With DFT (PBE), we obtain for a (11-20) slab of ScZnInO4 (R3m, no. 160) (thickness t = 3.4 Å) an electron affinity of 3.20 eV. Calculations on HfZr2Ni3Al3 (Amm2, no. 38) with r2SCAN meta-GGA yield a theoretical band gap of 0.00 eV. Calculations on TaNbW12 (Cmmm, no. 65) with DFT (PBE) yield a density of states within about 0.4 eV of the Fermi level of 0.420 states/eV per atom and an energy of mixing from TaW6 and NbW6 in the I4/mmm structure of 0.095 meV/atom. With DFT-LDA, we obtain for Si substituting for Ga in ScGaAl2O6 (R3) (1 in 4) a theoretical widest gap near the Fermi level of 4.650 eV and a theoretical gap between filled and empty levels of 0.000 eV. Calculations on Ni5CuAl6 (Cmmm, no. 65) with SevenNet-l3i5 (machine-learned potential) yield an energy of formation of -0.61 eV per atom. With HSE06@PBE, we obtain for a (0001) slab of K3P (P63/mmc, no. 194) (thickness t = 15.2 Å) a theoretical smallest direct gap of 0.887 eV. With DFT (PBEsol), we obtain for ZrTa3C4 (Pm-3m, no. 221) an energy of formation of -0.75 eV per atom. Calculations on a (110) slab of face-centered cubic Au (thickness t = 17.2 Å) with DFT (PBE) yield a density of states within about 0.2 eV of the Fermi level of 0.295 states/eV per atom.